DFT (PBEsol) run on Ni7Zn (space group Fm-3m, No. 225), neutral zinc on the nickel site (Zn_{Ni}) (next to 10 Ni and 2 Zn), supercell size: 32 atoms finished: mean radial shift ⟨Δr⟩ of the defect's first neighbours (negative if inward) = 0.022 angstrom, maximum host-atom displacement Δr_max = 0.038 angstrom
r2SCAN meta-GGA run on Ti2Nb3N5 (space group I4/mmm, No. 139), (110)-oriented surface, 4.3 Å thick film finished: DOS near E_F (about ±0.2 eV) = 0.559 states/eV per atom
r2SCAN meta-GGA run on Cs2GeBr4ClI (space group I4mm, No. 107) finished: compression modulus = 11 GPa
PET-OMat-S (machine-learned potential) run on Ga2AlN2As (space group Pm, No. 6), neutral vacancy on the nitrogen sublattice (V_{N}) (site 2 of 4), 24-atom cell, μ_i = μ_i(pure element) finished: formation enthalpy = 1.96 eV
DFT (PBEsol) run on scheelite-type ZrSiO4, antimony-for-silicon substitution (Sb_{Si}), 1/8 substitution finished: net spin magnetic moment per cell = 1 μ_B, max. atomic spin moment m_s = 0.173 μ_B
r2SCAN meta-GGA run on ScNbO4 (space group C2/m, No. 12), (110)-oriented surface, 11.1 Å thick film finished: CBM depth below vacuum = 3.38 eV
HSE06 hybrid DFT run on ZnSiO3 (space group Pnma, No. 62), (100)-oriented surface, 9.8 Å thick film finished: surface energy γ = 1.02 J/m^2
HSE06 hybrid DFT run on In3Ga3AlAs7 (space group P1, No. 1), neutral aluminum on the arsenic site (Al_{As}) (site 5 of 7), supercell size: 28 atoms finished: computed HOMO-LUMO energy gap ΔE_HL = 0.000 eV
HSE06 hybrid DFT run on BaCaAsF (space group P4/nmm, No. 129), (101)-oriented surface, 8.4 Å thick film (remark: doubtful: the cells may differ in a second way, such as a distortion that only some of them made, so their differences needn't come from the stated change) finished: IP = 3.74 eV
DFT (PBEsol) run on AgIBr2 (space group C2/m), (100) surface, 3.7 Å film finished: IP = 5.32 eV
DD-r2SCANH run on Na2LiTlCl6 (space group R3, No. 146) finished: computed HOMO-LUMO energy gap ΔE_HL = 5.559 eV
r2SCAN+rVV10 run on Mo4S2TeSe5 (space group Pm) finished: mean atomic volume = 20.6 A^3/atom
HISS run on Co8N (space group Fm-3m, No. 225), (111)-oriented surface, 12.3 Å thick film finished: computed E_gap = 0.00 eV
r2SCAN meta-GGA run on LaCoGeN (space group P4/nmm, No. 129), (100)-oriented surface, 5.7 Å thick film finished: work function Φ = 2.75 eV
DFT (PBEsol) run on AuCu2SiS4 (space group I-42m, No. 121), (100)-oriented surface, 10.7 Å thick film finished: DOS near E_F (about ±0.2 eV) = 0.634 states/eV per atom
TASK run on RbCl2 (space group I4/mmm, No. 139), (100)-oriented surface, 4.5 Å thick film finished: CBM depth below vacuum = 3.28 eV
DFT (PBEsol) run on Ta2NiAl3 (space group P63/mmc) finished: compression modulus = 180 GPa
HSE06 hybrid DFT run on BaPd5 (space group P6/mmm, No. 191), zinc-for-palladium substitution (Zn_{Pd}) (8-fold site), 1/30 substitution (remark: doubtful: it includes the strain energy of another functional's geometry) finished: substitution energy = -1.32 eV
SevenNet-l3i5 (machine-learned potential) run on Ti3W3Al2 (space group R32, No. 155) finished: polycrystalline shear modulus in the Voigt-Reuss-Hill approximation = 67.73 GPa, modulus of elasticity (Hill average) = 179.3 GPa, elastic stiffness constant C11 = 262.8 GPa, elastic stiffness constant C12 = 127.7 GPa, elastic stiffness constant C13 = 123.9 GPa, elastic stiffness constant C33 = 247.6 GPa
HSE06 hybrid DFT run on In2Al3P3As2 (space group Cm), (010) surface, 4.0 Å film finished: CBM depth below vacuum = 3.41 eV
r2SCAN+SOC run on Ca2RhIn3 (space group R-3m, No. 166), neutral indium on the rhodium site (In_{Rh}), 24-atom cell, μ_i = μ_i(pure element) (remark: doubtful: the cell, or its vacuum, may be too small for this result) finished: formation enthalpy = 0.50 eV
HSE06 hybrid DFT run on fluorite-type PtSn2, (110)-oriented surface, 9.1 Å thick film finished: DOS near E_F (about ±0.2 eV) = 0.255 states/eV per atom
SCAN run on NbWMo2Si8 (space group I4/mmm, No. 139), neutral vacancy on the silicon sublattice (V_{Si}) (next to 1 Mo, 2 Nb, 5 Si and 2 W), supercell size: 24 atoms finished: DOS near E_F (about ±0.4 eV) = 0.379 states/eV per atom
r2SCAN meta-GGA run on SiP, 2D sheet finished: IP = 6.10 eV